Computed values

formula	space group	case	functional	remark	substitution energy [eV]
AgBSe2	-	germanium-on-boron substitution (GeB) in a sheet, substitution level 1/8	HSE06	-	0.66
As4GaIn7Sb4	Pm	selenium-on-arsenic substitution (SeAs) (site 4 of 4), substitution level 1/8	r2SCAN+D3(BJ)-ATM	doubtful	-0.25
In2SnTeO8	Cmmm	Sb substituting for Sn, 1 in 4	r2SCAN+rVV10	-	1.32
Ga5PAs3Sb	R3m	Te substituting for As (site 1 of 3), 1 in 12	OFR2	doubtful: it includes the strain energy of another functional's geometry	0.83
SrAgZnSi2	I-4m2	In substituting for Zn, 1 in 5	PET-OMat-S (machine-learned potential)	-	0.44
MoSi8V2W	P2/m	titanium-on-vanadium substitution (Ti_{V}) (site 2 of 2), substitution level 1/4	r2SCAN	-	0.16
ordered Hf0.5Ti0.5B2	I-4m2	niobium-on-titanium substitution (NbTi), substitution level 1/9	r2SCAN	-	0.57
AgZn2GaSe4	Pm	In substituting for Ga, 1 in 4	HSE06	-	0.00